Calculated properties

Cs2Pb2ICl5 (Amm2)
functional: r2SCAN+rVV10
hole effective mass along the b axis: 0.20 mₑ
effective hole mass parallel to a: 0.28 mₑ
hole effective mass along the c axis: 0.40 mₑ

Na2CeMgSe4 (P2/m)
functional: r2SCAN+rVV10
hole effective mass m_h* at 3° from the (100) normal: 1.1 mₑ
effective mass of holes at 3° to the c-axis: 2.3 mₑ
hole effective mass along the b axis: 4.7 mₑ

LiYW2O8 (P2/c)
functional: r2SCAN meta-GGA
hole effective mass along the b axis: 2.5 mₑ
effective mass of holes at an angle of 11° to [10−1]: 3.0 mₑ
hole effective mass m_h* at 31° from the (100) normal: 8.5 mₑ

Rb2PuBr2Cl4 (C2/m)
functional: r2SCAN+rVV10
hole effective mass at 20 degrees from the direction perpendicular to the ab plane: 1.7 mₑ
hole effective mass along the b axis: 6.8 mₑ

NaYMgCl6 (P-31c)
functional: r2SCAN+rVV10
ab-plane hole mass: 14 mₑ
hole effective mass along the c axis: 1.1 mₑ

BaN2Br2 (P-3m1)
functional: r2SCAN+rVV10
ab-plane hole mass: 8.3 mₑ
hole effective mass along the c axis: 10 mₑ

Tl2MoCl2F4 (C2/m)
functional: r2SCAN+U
hole effective mass along the b axis: 1.1 mₑ
effective mass of holes at 4° to the c-axis: 14 mₑ

C13H10CdCl2N6 (P-1)
functional: r2SCAN+rVV10
effective mass of holes at an angle of 11° to [101]: 5.6 mₑ
effective mass of holes at an angle of 15° to [11−1]: 24 mₑ
effective mass of holes at an angle of 11° to [1−1−1]: 37 mₑ

Hf2FePdSb2 (I-42d)
functional: r2SCAN meta-GGA
ab-plane hole mass: 1.3 mₑ
hole effective mass along the c axis: 4.4 mₑ

TlAuH2F8 (P-1)
functional: r2SCAN+rVV10
hole mass 9° off the a-axis: 0.81 mₑ
hole effective mass m_h* at 7° from [010]: 4.1 mₑ

Na2TlYCl6 (R-3)
functional: r2SCAN+rVV10
ab-plane hole mass: 2.8 mₑ
hole effective mass along the c axis: 8.4 mₑ

C7H6N2O8 (C2)
functional: r2SCAN+rVV10
hole effective mass along the b axis: 0.82 mₑ
hole effective mass at 9 degrees from the direction perpendicular to the ab plane: 22 mₑ